Simulation summary

Ce3Ni6Ga5 (Immm) by r2SCAN+DMFT at 600 K with a fixed double counting and no 4f levels on trivalent Ce, paramagnetic => charge gap of the paramagnetic DMFT solution 0.0 eV, DMFT instantaneous local magnetic moment 1.001 Bohr magnetons, m*/m_band (DMFT) 1.17, DMFT persistent local moment 0.08 Bohr magnetons